Computed values

With DFT-PBEsol, we obtain for tetragonal In2Fe2CSe (space group P4mm, no. 99) (+0.8% biaxial strain in the (001) plane) a strain component in the direction normal to (001) of -0.898 %.

With DFT-PBEsol, we obtain for MnFeAs (space group P4/nmm) (+0.5% biaxial strain in the (001) plane) a strain component in the direction normal to (001) of -0.313 %.

With DFT-PBEsol, we obtain for tetragonal Ag2MnSnS4 (space group I-42m, no. 121) (+1% biaxial strain in the (001) plane) a strain component in the direction normal to (001) of -1.446 %.

With DFT-PBEsol, we obtain for tetragonal HfSiS (space group P4/nmm, no. 129) (+1% biaxial strain in the (001) plane) a strain component in the direction normal to (001) of -0.554 %.

With DFT-PBEsol, we obtain for tetragonal ordered W0.25Mo0.75 (space group P4/mmm, no. 123) (-0.75% biaxial strain in the (001) plane) a strain component in the direction normal to (001) of 0.548 %.

Calculations on kesterite Cu2ZnSnSe4 (space group I-4) (+2.4% biaxial strain in the (001) plane) with DFT-PBEsol yield a strain component in the direction normal to (001) of -3.102 %.

Calculations on Co2NiIn (space group I4/mmm) (+1.2% biaxial strain in the (001) plane) with DFT-PBE yield a strain component in the direction normal to (001) of -1.753 %.

Calculations on tetragonal SnSi2Ge3 (space group I-4m2, no. 119) (+1.5% biaxial strain in the (001) plane) with DFT-PBE yield a strain component in the direction normal to (001) of -1.114 %.

Calculations on tetragonal ordered Ge0.125Si0.875 (space group I-42m, no. 121) (-1.5% biaxial strain in the (001) plane) with DFT-PBE yield a strain component in the direction normal to (001) of 1.107 %.

Calculations on Hg2STe (space group P-4m2) (-0.5% biaxial strain in the (001) plane) with DFT-r2SCAN yield a strain component in the direction normal to (001) of 0.734 %.

Calculations on tetragonal PbTiO3 (space group P4mm, no. 99) (+1.6% biaxial strain in the (001) plane) with DFT-PBEsol yield a strain component in the direction normal to (001) of -3.403 %.

Calculations on tetragonal ordered RbMg0.5Zn0.5F3 (space group P4/mmm, no. 123) (+0.75% biaxial strain in the (001) plane) with DFT-PBEsol yield a strain component in the direction normal to (001) of -0.573 %.

Calculations on tetragonal K2Na2OI2 (space group I4/mmm, no. 139) (+2.4% biaxial strain in the (001) plane) with DFT-PBEsol yield a strain component in the direction normal to (001) of -1.247 %.

Calculations on tetragonal ordered BaZr0.5Ti0.5O3 (space group P4mm, no. 99) (-1.5% biaxial strain in the (001) plane) with DFT-PBEsol yield a strain component in the direction normal to (001) of 1.284 %.

With DFT-PBEsol, we obtain for Ba3ZrTi2O9 (space group P4mm) (+1% biaxial strain in the (001) plane) a strain component in the direction normal to (001) of -1.036 %.

With DFT-PBE, we obtain for tetragonal Sc2Ru3Ni3C2 (space group P-4m2, no. 115) (-2% biaxial strain in the (001) plane) a strain component in the direction normal to (001) of 1.768 %.

Calculations on Cr2As (space group P4/nmm) (-2% biaxial strain in the (001) plane) with DFT (LDA) yield a strain component in the direction normal to (001) of 1.207 %.

With DFT-PBE, we obtain for LiCuIn2Se4 (space group I-4) (-1.2% biaxial strain in the (001) plane) a strain component in the direction normal to (001) of 1.399 %.

With DFT-PBEsol, we obtain for tetragonal WGeSi (space group I4mm, no. 107) (-1.5% biaxial strain in the (001) plane) a strain component in the direction normal to (001) of 0.714 %.

Calculations on alpha-SnO (space group P4/nmm) (+2% biaxial strain in the (001) plane) with r²SCAN+D3(BJ) yield a strain component in the direction normal to (001) of -1.397 %.

Calculations on tetragonal PtH4 (space group I41md, no. 109) (-2% biaxial strain in the (001) plane) with DFT-PBEsol yield a strain component in the direction normal to (001) of 3.395 %.

Calculations on tetragonal Ruddlesden-Popper Sr3Hf2O7 (space group I4/mmm) (-1.6% biaxial strain in the (001) plane) with DFT-r2SCAN yield a strain component in the direction normal to (001) of 0.908 %.

Calculations on anatase TiO2 (space group I41/amd, no. 141) (+1.5% biaxial strain in the (001) plane) with DFT-PBEsol yield a strain component in the direction normal to (001) of -2.127 %.

With DFT-PBE, we obtain for tetragonal MnRuCo2Pt2Ni2 (space group P4/mmm, no. 123) (-2.4% biaxial strain in the (001) plane) a strain component in the direction normal to (001) of 2.937 %.